amorphous InGaZnO4 with 6.9 OH per nm², C atom (in C6H15O3Si; bonded to 2 H, O and C; C-O 1.44 Å, C-C 1.51 Å; one of 2 alike) of the adsorbed product of the step O-H* + Si(OEt)4 → O-Si(OEt)3* + EtOH, coverage 0.86 per nm² by r²SCAN+rVV10 (remark: one small patch, and a learned potential made the glass; the surface is metastable, as it has a lower form; the product may have lower forms) -> C-H bond distance 1.09 angstrom, z coordinate relative to the highest non-hydrogen atom of the slab without adsorbate 2.6 angstrom
methylated amorphous SiO2 with 2.8 Si-CH3/nm² and 1.4 OH/nm² (model of SiOCH), (benzene)(1,3-cyclohexadiene)ruthenium adsorbed on a full inhibitor layer of acetic acid (bound by AcOH + OH* → C2H3O2* + H2O; 0.7 per nm²), 1.45 nm² surface unit cell by transition-state theory on optB88-vdW//r²SCAN+rVV10 (remark: not checked against measurements; one patch of a glass that a learned potential made; the slab may have a lower form; with estimated vibrations) -> decadic logarithm of the molecular desorption rate constant in s⁻¹ at 150 °C 9.8, decadic logarithm of the molecular desorption rate constant in s⁻¹ at 250 °C 11.4, decadic logarithm of the molecular desorption rate constant in s⁻¹ at 350 °C 12.4